Crystal & Space group & Theory & Mean ΔE for complete H2 loss [eV per molecule] & Relative mass loss Δm/m0 on full H2 removal [%] \\
\hline
Li3CoH6 & C2/m, No. 12 & r²SCAN & 1.30 & 7.05 \\
MgBe2H6 & P21 & r²SCANh & 0.47 & 12.50 \\
HfNiH3 & Cmcm, No. 63 & r²SCAN & 0.78 & 1.26 \\